Crystal & Case & Method & Remark & Work function [eV] \\
\hline
Mo2ReS3Se3 & sheet, +1.5% in-plane biaxial strain & LDA+SOC & doubtful & 4.56 \\